Calculated properties

With r2SCAN+rVV10, we obtain for a parallel bilayer of CdI2-type ZnCl2 on PtS2 with its upper layer shifted 5/12 of the cell's long diagonal from AbC CaB stacking (sites lettered from the bottom, anions in capitals, strained to a common lattice, AbC AbC is at 1/3) (remark: not checked against measurements) an energy relative to AbC AbC stacking of 6.96 meV per unit cell, an interlayer spacing between the facing atomic planes of 3.156 Å and an electrostatic potential step (vacuum above minus below) of 163.1 mV.

Calculations on the aqueous cleavage of the Si-Ge bond of SiH2-Ge on an edge of a ten-atom cage cut from silicon and capped with H, as on a (100) face, with Si elsewhere (a cluster model of SiGe) by HF (3 further explicit waters, etchant at 1 mol/L, an alternative to the lowest path found, associative path) with ωB97M-V/C-PCM//B3LYP-D4 (remark: this method missed its lab check; ωB97M-V's barriers for Ge and SiGe are far above those from measured etch rates) yield a Gibbs energy barrier at 25 °C (largest rise from the reactants or any minimum reached first) of 107.4 kJ/mol.

With ωB97M-V/C-PCM//B3LYP-D4, we obtain for the aqueous cleavage of the Si-N bond of Si(OPO(OH)2)(OH)2-NHSiH3 (a cluster model of nitride in phosphoric acid) by H2F3⁻ (3 further explicit waters, etchant at 1 mol/L, associative path) (remark: this method missed its lab check) a Gibbs energy of the reactant complex relative to the separated reactants (25 °C) of -4.9 kJ/mol, a Gibbs energy of the first transition state relative to the separated reactants (Si-F forms and H transfer, 25 °C) of 12.6 kJ/mol, a Gibbs energy of the intermediate relative to the separated reactants (adduct, 25 °C) of -39.6 kJ/mol, a Gibbs energy of the second transition state relative to the separated reactants (Si-N breaks, 25 °C) of -33.8 kJ/mol and a Gibbs energy of the product complex relative to the separated reactants (25 °C) of -80.1 kJ/mol.

With DD-RSH-CAM, we obtain for Y on Zn's site in MgZn7Se8 in F-43m (an ordered alloy, on the 4b site with 4 Se neighbours at a mean 2.47 Å) a distance from the Y atom to its nearest neighbour, Se (charge +1) of 2.69 Å and a displacement of the Y atom from the lattice site (charge +1) of 0.04 Å.

With r2SCAN+rVV10 on rev-vdW-DF2 geometries, we obtain for an ordered monolayer of the alcohol C10H5F17O (R-OH → RO* + H*, R = 1H,1H,2H,2H-perfluorodecyl, H* on a surface anion) on bare rutile GeO2(110) (2.8 molecules per nm², 1 per cell) (remark: this kind of calculation missed its lab check; sensitive to the slab's thickness; such changes were mostly too negative) a change in work function on coating (the step in the vacuum level, with no band bending) of -0.11 eV.

Calculations on the etch step (*NH)Si(CH3)3 + HCl(g) → *NH2 + SiCl(CH3)3(g) (HCl breaking the last Si-N back bond) on hydroxylated (101) face of α-cristobalite (SiO2) bearing 4.9 Q³ silanols per nm² (1.63 nm² cell) with transition-state theory on HSE06-D3(BJ)//r2SCAN+rVV10 (remark: r2SCAN+rVV10 missed its lab check on barriers; a higher saddle may lie on the way; the saddle covers only a later part of the step) yield a log10 of the rate of crossing the barrier in s⁻¹ (from the gas at 1 Torr, per free site, 250 °C) of -1.9, a log10 of the rate of crossing the barrier in s⁻¹ (from the gas at 1 Torr, per free site, 600 °C) of -0.5, a log10 of the rate constant of crossing the barrier in s⁻¹ (from the adsorbed state, 25 °C) of -7.0, a log10 of the rate constant of crossing the barrier in s⁻¹ (from the adsorbed state, 250 °C) of 1.4 and a log10 of the rate constant of crossing the barrier in s⁻¹ (from the adsorbed state, 600 °C) of 6.0.

With HSE06-D3(BJ)//r2SCAN+rVV10, we obtain for the ligand transfer F* + AlCl(CH3)2 → Cl* + AlF(CH3)2, which hands Cl to the added Zn atom (originally bonded to 5 F) on (110) surface of ZnF2 with one extra ZnF2 unit (1.65 nm² cell) (remark: not checked against measurements) an adsorption energy before reaction (negative if bound) of -2.39 eV, a reaction energy (from the separated reactants to the adsorbed products, before desorption) of -2.47 eV and a reaction energy (from the separated reactants to the separated products, in the surface's lowest form found) of -0.67 eV.

With optB88-vdW//rev-vdW-DF2, we obtain for *Rh(CH2CHCH2)3 → *Rh(CH2CHCH2)2(CH2CHCH) + *H on CO*-precovered Rh(111), 7.6 CO* nm⁻² (1.57 nm² cell) (remark: the same calculation in rev-vdW-DF2 missed its lab check on clean surfaces' barriers; an adsorbed state may be short-lived) an activation barrier from the adsorbed reactant of 0.66 eV.

Calculations on a C atom (bonded to H, 2 C and Zr; one of 5 alike) of intact adsorbed ZrCp(NMe2)3 on clean GaAs(110) (coverage 0.74 per nm²) with r2SCAN+rVV10 yield a bond length C-H of 1.08 Å, a shortest bond length C-C of 1.41 Å, a longest bond length C-C of 1.42 Å, a bond length C-Zr of 2.52 Å and a height above the adsorbate-free surface's top heavy atom of 3.0 Å.

Calculations on a Zn atom (bonded to 4 O at 1.96 to 2.09 Å) in non-crystalline In–Ga–Zn oxide with [In]:[Ga]:[Zn] = 2:3:1 (defect-free, quenched sample 7) with HSE06 on r2SCAN geometries (remark: such values missed their lab check; a learned potential made the glass) yield a quadrupole coupling C_Q of ⁶⁷Zn of 10.4 MHz.

Calculations on an O atom (bonded to 4 In; 2.65 Å from the defect) at interstitial H (charge -1; as H on metal; nearest metals In at 1.8 Å, In at 2.2 Å, In at 2.8 Å, Ga at 3.6 Å and In at 3.6 Å) in amorphous In-Ga-Zn oxide (In:Ga:Zn = 3:1:1) with LAK on r2SCAN geometries (remark: such values missed their lab check; a learned potential made the glass; the structure isn't a minimum in HSE06; usually not the lowest form at this charge; includes a lasting rearrangement of the glass) yield a quadrupole coupling C_Q of ¹⁷O of -1.22 MHz.

Calculations on the etch step (*N)SiF3 + HCl(g) → *NH + SiClF3(g) (HCl breaking the last Si-N back bond; once the site has reacted with 2 HF) on amorphous Si3N4 functionalized with NH2 (4.3/nm²) and NH (4.3/nm²) (at the Si that starts bonded to F at 1.57, F at 1.58, F at 1.59 and N at 1.68 Å, whose 1.68 Å bond breaks, 1.16 nm² cell) with transition-state theory on r2SCAN+rVV10 (remark: this method missed its lab check on barriers; a higher saddle may lie on the way; its edge-sharing tetrahedra may be unusually reactive; one patch of a glass that a learned potential made; one site of one small amorphous model; the reference surface relaxed to a lower form; the surface is metastable, as it has a lower form) yield a log10 of the rate of crossing the barrier in s⁻¹ (from the gas at 1 Torr, per free site, 250 °C) of -18.1 and a log10 of the rate of crossing the barrier in s⁻¹ (from the gas at 1 Torr, per free site, 600 °C) of -9.9.

With rev-vdW-DF2//r2SCAN+rVV10, we obtain for the reaction Al (adatom) + In (top layer) → Al (top layer) + In (adatom) (incorporation of an adatom) on clean InAs (110) (1.57 nm² cell) (remark: not checked against measurements) an incorporation energy (negative if favourable) of -0.93 eV.

With r2SCAN-D4/SMD//B3LYP-D4, we obtain for the H3O⁺-assisted cleavage of the Si–N bond of Si(NHSiH3)(OH)2-NHSiH3 (a Si3N4 model cluster) by H3PO4 in water (3 further explicit waters, etchant at 1 mol/L, its parts already together, associative path) (remark: this method missed its lab check; ωB97M-V's Si-N barriers are far below those from measured etch rates) a Gibbs energy barrier at 25 °C (largest rise from the reactants or any minimum reached first, even off the path) of 28.8 kJ/mol and a log10 of the Eyring rate per bond in s⁻¹ (25 °C, 1 mol/L of preassociated etchant) of 7.7.

Calculations on the step MoO2I2* + B* → MoO2I* + BI* on Mo(321) with a preadsorbed B coverage of 16.2 nm⁻² (1.11 nm² cell) with harmonic transition-state theory on rev-vdW-DF2 (remark: this method missed its lab check on clean surfaces' barriers; it may split as it lands; the search may have missed a lower arrangement of the layer; may be too fast, as any rise to the separated fragments isn't counted) yield a log10 of the forward rate constant in s⁻¹ (200 °C, per site at unit coverages) of 5.5, a log10 of the forward rate constant in s⁻¹ (300 °C, per site at unit coverages) of 6.8 and a log10 of the forward rate constant in s⁻¹ (400 °C, per site at unit coverages) of 7.8.

With HSE06 hybrid DFT, we obtain for substitutional Cl on the O site in amorphous Ga-Zn-O (Ga:Zn = 1:2) (remark: a learned potential made the glass; not checked against measurements) a standard deviation over sites of the reaction energy of filling the O vacancy (from ½Cl2, charge 0 when empty and +1 when filled, Fermi level at the conduction band minimum) of 0.14 eV and a standard deviation over sites of the reaction energy of filling the O vacancy (from ½Cl2, charge +2 when empty and +1 when filled, Fermi level at the conduction band minimum) of 0.38 eV.